orthorhombic GaCu2Pd6 [Fmmm]; r2SCAN meta-GGA; average net Bader charge per Pd atom -0.21 e; average net Bader charge per Cu atom 0.26 e; average net Bader charge per Ga atom 0.74 e
monoclinic ScLu15O24 [C2]; r2SCAN meta-GGA; average volume of lutetium atoms by Bader partitioning 12.2 Å³; average volume of scandium atoms by Bader partitioning 8.9 Å³; average volume of oxygen atoms by Bader partitioning 14.9 Å³
tetragonal ZnPt6Ta [P4/mmm]; r2SCAN meta-GGA (remark: metallic, and in good metals electrons carry most of the heat); bulk modulus divided by modulus of rigidity 2.61; speed of sound (longitudinal) 4.45 km/s; shear-wave speed cs 2.24 km/s; Debye sound velocity vD 2.51 km/s; Debye temp. 302 K; minimal lattice thermal conductivity (k_min) 0.81 W/(m K)
Na3LiRu2O6 [C2/m]; r2SCAN meta-GGA; net magnetization 0.0 μB/atom
Y3Pd2Au [P21/m]; r2SCAN meta-GGA; density of electronic states at εF 0.64 per eV per atom
Co3Ni2Ir3 [C2/m]; r2SCAN meta-GGA; average volume of cobalt atoms by Bader partitioning 9.8 Å³; average volume of nickel atoms by Bader partitioning 10.7 Å³; average volume of iridium atoms by Bader partitioning 15.9 Å³
monoclinic SrPdSe2O6 [C2/c]; r2SCAN meta-GGA; E_form -1.4 eV/atom
monoclinic Rb4U3O16As2 [P21/m]; r2SCAN meta-GGA; effective mass of holes in the a direction 4.0 m_0
Sr2Zn3In [Cm]; r2SCAN meta-GGA; average volume of strontium atoms by Bader partitioning 20.6 Å³; average volume of zinc atoms by Bader partitioning 25.8 Å³; average volume of indium atoms by Bader partitioning 33.0 Å³
orthorhombic In2Ca2O5 [Pnma]; r2SCAN meta-GGA; electron effective mass m* 0.38 m_0
tetragonal CuPt4Co [P4/mmm]; r2SCAN meta-GGA; modulus of elasticity in shear 88.9 GPa; E 237 GPa; Poisson's ratio 0.34; mass density 17.8 g/cm3; bulk modulus B 239 GPa; A^U 0.64
tetragonal CrW4Nb [P4/mmm]; r2SCAN meta-GGA; unsigned quadrupole coupling constant (QCC) of Cr 5.93 MHz; highest Cr NQR frequency 2.96 MHz